Crystal; System; Functional; Result
isolated neutral Ne–Zr atom pair; lowest-energy state found, separate α and β spatial orbitals; scalar-relativistic r²SCAN; "⟨S**2⟩ at r = 0.5 Å 0.00; ⟨S**2⟩ at r = 0.6 Å 0.00; ⟨S**2⟩ at r = 0.7 Å 2.00; ⟨S**2⟩ at r = 0.8 Å 2.00; ⟨S**2⟩ at r = 0.9 Å 2.16; ⟨S**2⟩ at r = 1 Å 2.10"
isolated neutral Mg–Y atom pair; lowest-energy state found, separate α and β spatial orbitals; scalar-relativistic r²SCAN; "⟨S**2⟩ at r = 1.1 Å 3.89; ⟨S**2⟩ at r = 1.2 Å 3.85; ⟨S**2⟩ at r = 1.3 Å 3.87; ⟨S**2⟩ at r = 1.4 Å 3.89; ⟨S**2⟩ at r = 1.5 Å 3.91; ⟨S**2⟩ at r = 1.6 Å 3.93"
isolated neutral In–Cs atom pair; lowest-energy state found, separate α and β spatial orbitals; scalar-relativistic r²SCAN; "⟨S**2⟩ at r = 0.8 Å 2.50; ⟨S**2⟩ at r = 0.9 Å 2.01; ⟨S**2⟩ at r = 1 Å 2.02; ⟨S**2⟩ at r = 1.1 Å 2.02; ⟨S**2⟩ at r = 1.2 Å 2.02; ⟨S**2⟩ at r = 1.3 Å 2.02"
isolated neutral Sc–Cs atom pair; lowest-energy state found, separate α and β spatial orbitals; scalar-relativistic r²SCAN; "⟨S**2⟩ at r = 1.2 Å 6.06; ⟨S**2⟩ at r = 1.3 Å 6.01; ⟨S**2⟩ at r = 1.4 Å 6.01; ⟨S**2⟩ at r = 1.5 Å 2.21; ⟨S**2⟩ at r = 1.6 Å 2.07; ⟨S**2⟩ at r = 1.8 Å 2.04"
isolated neutral Li–Y atom pair; lowest-energy state found, separate α and β spatial orbitals; scalar-relativistic r²SCAN; "⟨S**2⟩ at r = 0.1 Å 6.00; ⟨S**2⟩ at r = 0.125 Å 6.00; ⟨S**2⟩ at r = 0.15 Å 6.00; ⟨S**2⟩ at r = 0.2 Å 6.00; ⟨S**2⟩ at r = 0.25 Å 6.01; ⟨S**2⟩ at r = 0.3 Å 6.01"
isolated neutral Kr–Lu atom pair; lowest-energy state found, separate α and β spatial orbitals; scalar-relativistic r²SCAN; "⟨S**2⟩ at r = 0.8 Å 0.75; ⟨S**2⟩ at r = 0.9 Å 0.75; ⟨S**2⟩ at r = 1 Å 0.78; ⟨S**2⟩ at r = 1.1 Å 0.90; ⟨S**2⟩ at r = 1.2 Å 3.76; ⟨S**2⟩ at r = 1.3 Å 0.76"
an isolated pair of neutral Cl and Re atoms; lowest electronic state found, spin-unrestricted; scalar-relativistic r²SCAN; "⟨S**2⟩ at r = 1.3 Å 0.00; ⟨S**2⟩ at r = 1.4 Å 2.01; ⟨S**2⟩ at r = 1.5 Å 6.03; ⟨S**2⟩ at r = 1.6 Å 6.03; ⟨S**2⟩ at r = 1.8 Å 6.03; ⟨S**2⟩ at r = 2 Å 6.03"
isolated neutral C–Br atom pair; lowest-energy state found, separate α and β spatial orbitals; scalar-relativistic r²SCAN; "⟨S**2⟩ at r = 0.4 Å 3.75; ⟨S**2⟩ at r = 0.45 Å 3.75; ⟨S**2⟩ at r = 0.5 Å 3.75; ⟨S**2⟩ at r = 0.6 Å 3.75; ⟨S**2⟩ at r = 0.7 Å 3.76; ⟨S**2⟩ at r = 0.8 Å 0.76"